Simulation summary

orthorhombic Br5C2La4 (space group No. 71) (crystal structure from r²SCAN, cell edges a, b, c in order of increasing length) was studied in LAK + Boltzmann transport with a constant mean free path (remark: not checked against measurements; without dispersion, so weakly bound layers or chains may lie too far apart), where its transverse orbital magnetoresistance Δρ/ρ (averaged over three axes, with field times mean free path at 100 T nm) equals 0.77 %, its transverse orbital magnetoresistance Δρ/ρ (averaged over three axes, with field times mean free path at 1000 T nm) equals 51 %, its longitudinal orbital magnetoresistance Δρ/ρ (averaged over three axes, with field times mean free path at 100 T nm) equals 0.32 % and its longitudinal orbital magnetoresistance Δρ/ρ (averaged over three axes, with field times mean free path at 1000 T nm) equals 8.9 %. Within r2SCAN+rVV10//rev-vdW-DF2, atomic F adsorbed on Al-terminated RuAl(100) precovered with 9.3 Al per nm² (in-plane cell area 1.07 nm²) (remark: the same calculation in rev-vdW-DF2 missed its lab check on clean surfaces) is found to have an adsorption energy (negative if bound) of -5.43 eV and a change in adsorption energy from the clean surface (positive if weaker) of 0.29 eV. Mn-doped Σ7 (21-30)[0001] symmetric tilt grain boundary of hcp Ru (0.61 nm² per solute atom) was studied in r2SCAN (remark: only its sign was checked against measurements; the host has moments that may be an artifact), where its Rice-Wang change in the work of separation per solute atom (negative if embrittling) (solute at its most stable site on either fracture surface) equals -0.46 eV and its change in the work of separation per area (solute at its most stable site on either fracture surface) equals -0.12 J/m². an out-of-plane pair of neighboring N_S substitutions in unsupported monolayer 2H-MoS2 was studied in r2SCAN+rVV10 (remark: a lower bound, as the guest's own compounds aren't counted; not checked against measurements), where its formation energy when neutral (Mo-rich, with N from N2 gas) equals 0.67 eV and its formation energy when neutral (S-rich, with N from N2 gas) equals 3.44 eV. orthorhombic CaRhSn2 (space group No. 63) (geometry optimized at the r²SCAN level, axis convention a < c < b) was studied in LAK, where its product ρλ of resistivity and mean free path (constant mean free path, along a) equals 15.4 ×10⁻¹⁶ Ω m², its product ρλ of resistivity and mean free path (constant mean free path, along b) equals 25.8 ×10⁻¹⁶ Ω m², its product ρλ of resistivity and mean free path (constant mean free path, along c) equals 21.1 ×10⁻¹⁶ Ω m² and its product ρλ of resistivity and mean free path (constant mean free path, from the conductivity's mean over directions) equals 19.8 ×10⁻¹⁶ Ω m². A Si atom (bonded to 1 O at 1.73 Å and 2 Si at 2.40 Å; 0.0 Å from the defect's centre; 0.2 Å into the Si from the Si/SiO2 interface at the channel's upper face) at a Si dangling bond (backed by two Si and one O) (charge -1; 0.2 Å into the Si from the Si/SiO2 interface at the channel's upper face) in a stack of La-doped HfO2/SiO2 bilayer on the Si(001) substrate was studied in PBEsol ΔSCF on HSE06 geometries (remark: atoms' shifts narrowly missed their lab check; one small model of the interface; the frozen core made Si's shifts 12% too large in test molecules), where its core-level Si 2p binding-energy shift (relative to the mean line inside the Si without the defect) equals -0.43 eV, its initial-state part of the Si 2p shift (relative to the mean line inside the Si without the defect) equals -0.68 eV and its final-state (screening) part of the Si 2p shift (relative to the mean line inside the Si without the defect) equals 0.25 eV. the reaction Al(CH3CH(CH2)CH3)(Cp)* → Al(CH3CH(CH2)CH3)* + (Cp)* on Al-terminated Al3Ta(110) was studied in harmonic transition-state theory on RPBE//rev-vdW-DF2, where its log10 of the forward rate constant in s⁻¹ (200 °C) equals 7.2, its log10 of the forward rate constant in s⁻¹ (300 °C) equals 8.2, its log10 of the forward rate constant in s⁻¹ (400 °C) equals 8.9 and its log10 of the backward rate constant in s⁻¹ (300 °C, per site at unit coverages) equals 6.2. Within r2SCAN ΔSCF on r2SCAN+rVV10 geometries, a surface Cu atom (bonded to 9 Cu, and to Cl of the adsorbate; 0.1 Å above the adsorbate-free surface's top heavy atom; one of 4 alike) beside reacted SiCl4 (split into Cl3Si (on Cu) and Cl (on Cu)) on bare Cu(111) surface (surface coverage 1.14 nm⁻²) (remark: its lab check passed, but had no case like this; other products may be lower) is found to have a core-level Cu 2p3/2 binding energy (from the Fermi level, calibrated to one measured line) of 932.55 eV, a core-level Cu 2p3/2 binding-energy shift (relative to the substrate's own line) of -0.25 eV, an initial-state part of the Cu 2p3/2 shift (relative to the substrate's own line) of -0.36 eV and a final-state (screening) part of the Cu 2p3/2 shift (relative to the substrate's own line) of 0.11 eV. The reaction [C2H3O2]* + Zr(NMe2)4 → NMe2* + [C2H3O2]Zr(NMe2)3* (Zr(NMe2)4 = tetrakis(dimethylamido)zirconium) at a full inhibitor layer of acetic acid (bound by AcOH → C2H3O2* + ½ H2; 5.6 per nm²), less one molecule per cell, on clean TiN(100) (A = 1.78 nm² per cell) was studied in optB88-vdW//r2SCAN+rVV10 (remark: not checked against measurements), where its reaction energy (from the separated reactants to the adsorbed products) equals -0.68 eV. Within HISS, a Ge vacancy near the SiO2/Si0.75Ge0.25(001) interface (Si0.75Ge0.25 strained to Si) (7.7 Å into the Si0.75Ge0.25 from interface 1, at a site bonded to 1 Ge + 3 Si, Fermi level at the VBM of Si0.75Ge0.25, against Ge) (remark: one site in one model; not checked against measurements) is found to have a formation energy (charge +1) of 4.19 eV and a formation energy (charge 0) of 4.47 eV. sphalerite-structure AlN:(Zn,V) with 8.33 at.% Zn and 4.17 at.% V relative to all cations (zero stress, one Al42Zn4V2N48 special quasirandom structure (SQS)) was studied in r2SCAN (remark: not checked against measurements), where its energy relative to the wurtzite phase equals 80.9 meV per formula unit. The B interstitial in cubic tantalum(IV) carbide (in the most stable geometry along its diffusion pathway) was studied in PBEsol (remark: a rival form or path lies close; not checked against measurements), where its lowest principal value of the elastic dipole (positive if it expands the crystal) equals 11.0 eV, its middle principal value of the elastic dipole (positive if it expands the crystal) equals 11.0 eV and its highest principal value of the elastic dipole (positive if it expands the crystal) equals 24.8 eV. Within HSE06 on r2SCAN geometries, an O atom (neighbours In at 2.16 Å (which has 5 O), In at 2.19 Å (5 O), In at 2.19 Å (3 O), In at 2.29 Å (5 O); 3.61 Å from the defect) at an O vacancy holding one H (charge 0; as H on metal; the missing O was bonded to 3 In; nearest metals In at 2.1 Å, In at 2.5 Å, In at 2.5 Å, In at 3.3 Å and In at 3.6 Å) in a-In2O3 (remark: a learned potential made the glass; it may ionize in a larger cell; this form is never the stable one in HSE06) is found to have a net s spin on the atom (in its PAW sphere) of 0.007 electrons and a net p spin on the atom (in its PAW sphere) of 0.042 electrons. the N_O defect in melt-quenched amorphous InGaZnO4 (quench rate: 3 K/ps) (O site, original bond lengths Ga–O 1.85 Å, Zn–O 1.97 and 2.14 Å, In–O 2.21 Å, EF at the CBM, referenced to ½N2 and ½O2) was studied in DD-PBE0 (remark: a learned potential made the glass; not checked against measurements, and a related check on crystals missed; one site in one model), where its formation energy (charge -1) equals 3.34 eV. the binding of Cl⁻ to [CoCl(H2O)5]²⁺ in aqueous solution to form [CoCl2(H2O)4]⁺ and H2O was studied in PBE0-D3(BJ)/SMD//B3LYP-D4 with no outer waters (remark: the same calculation in ωB97M-V/SMD missed its lab check; the method's mean absolute error on like measurements is 8.8 log units; a closed shell was kept, though an open one is lower), where its log10 of the binding constant at 25 °C equals 11.0. interstitial N at the coincidence interface of NiAl(110) with Ru(0001) (one solute atom per 0.93 nm², matched at 8:15 surface cells, rotated by 30°, Ru strained by -0.2% and -2.2%) was studied in r2SCAN (remark: this method missed its lab check; an idealized interface, with no sites tried inside the Ru; the conductor would break within itself first), where its Rice-Wang change in the work of separation per solute atom (negative if embrittling) (solute on the Ru fracture surface) equals -1.48 eV and its change in the work of separation per area (solute on the Ru fracture surface) equals -0.26 J/m².